Computed values

Compound & System & Functional & Remark & Calculated thin-slab E$_{g}$ at the TS including surface states [eV] \\
\hline
(101) face of α-cristobalite (SiO$_{2}$) bearing 4.9 single silanols (≡Si–OH) per square nanometre & reaction O-H* + GeF4 → O-GeF3* + HF (first ligand exchange), 1.63 nm² cell & HSE06-D3(BJ)//r²SCAN+rVV10 & the saddle covers only part of the step & 7.56 \\